## aminated monoclinic HfO2(001) bearing 3.8 μ-NH2 and 3.8 μ-OH per nm², band of the twist of NH2 bonded to two Hf (mixed with the wag of NH2 bonded to two Hf; 3 modes per cell) at the reacting site before the step N-H* + HfCl4 → N-HfCl3* + HCl, supercell cross-section 1.1 nm²
DFT-PBEsol results
remark: such values missed their lab check in r2SCAN+rVV10
harmonic wavenumber (intensity-weighted mean): 667 cm-1

## clean (111) facet of Cu2O, ordered monolayer of the carboxylic acid C12H25NO2 (R-COOH → RCOO* + H*, R = 11-aminoundecyl, H* on a surface anion), surface density 4.84 molecules per nm², 3 in each cell
rev-vdW-DF2 results
remark: a non-stoichiometric surface may be more stable; not every molecule is bonded to the surface; protons moved, so the layer isn't quite the equation's product; includes a rearrangement of the surface
number of gauche bonds in the tails: 0 per cell
mean number of bonds to the surface: 0.67 per molecule
mean bond length from the molecule's O to the surface's Cu: 1.88 Å

## bixbyite Y2O3, Zr_Y–Ca_Y center, charge -1, spin 1/2, on the Y site with 6 O at a mean 2.28 Å and the Y site with 6 O at a mean 2.28 Å, about C1 symmetry, nucleus: O with 1 Zr at 2.15 Å and 3 Y at 2.25 to 2.32 Å, 2.15 Å from the atom with the most spin
PBEsol on HSE06 geometries results
isotropic ¹⁷O hyperfine coupling a: -8.61 MHz
axial ¹⁷O hyperfine coupling b (A∥ = a + 2b): -3.75 MHz
quadrupole coupling eQVzz/h of ¹⁷O: -1.23 MHz
net spin on the atom (in its Voronoi cell): 0.069 electrons

## rutile-structured TiO2 with Ti-site co-substitution of 1 In and 1 Sb per 16-f.u. supercell, lowest-energy arrangement found, fully relaxed cell, space group Fmm2, axes of the ideal rutile cell with a ≤ b
DFT (LDA) results
remark: the same calculation in r2SCAN+rVV10 missed its lab check; the rutile cell can't hold a distortion that may lower it; functionals disagree on whether it's polar; the cell is polar, so this may be a frozen ferroelectric's response; undoped rutile TiO2 comes out much too soft
soft-mode frequency along a: 26 cm-1
soft-mode frequency along b: 26 cm-1
soft-mode frequency along c: 57 cm-1
soft-mode share of the ionic permittivity along a: 0.57
soft-mode share of the ionic permittivity along b: 0.57
soft-mode share of the ionic permittivity along c: 0.64

## 4H-SiC (space group P63mc), O_C–Ge_Si center, 4H polytype, charge +1, spin 1/2, on the hexagonal site of C and the quasi-cubic site of Si, about Cs symmetry, nucleus: C with 4 Si at 1.87 to 1.89 Å, 4.64 Å from the atom with the most spin
PBEsol on HSE06 geometries results
isotropic ¹³C hyperfine coupling a: 18.1 MHz
axial ¹³C hyperfine coupling b (A∥ = a + 2b): 1.73 MHz
net spin on the atom (in its Voronoi cell): 0.019 electrons

## RhSi (space group Pnma), Ni_Si
optB86b-vdW on r²SCAN geometries results
remark: not checked against measurements
solution energy (against bulk Ni and bulk Si): 2.68 eV

## bare bixbyite In2O3(111), C atom (in CHO2; bonded to H and 2 O) of reacted HCOOH (split into CHO2 (on In) and H (on O)), coverage 0.56 per nm²
PBEsol ΔSCF on r²SCAN+rVV10 geometries results
remark: other products may be lower; less sure, as electrons probably drifted into a level that the hole pulls down
core-level C 1s binding energy (from the vacuum level of the adsorbate-free surface, calibrated to one measured line): 293.69 eV

## amorphous GaF3, reaction Ga* + 3 F* + NH3(g) → Ga vacancy + GaF3(NH3)(g) at a top Ga atom (originally bonded to 5 F), 1.39 nm^2 surface supercell
HSE06-D3(BJ)//r²SCAN+rVV10 results
remark: not checked against measurements; one site of one small amorphous model
overall reaction energy per atom removed: 1.12 eV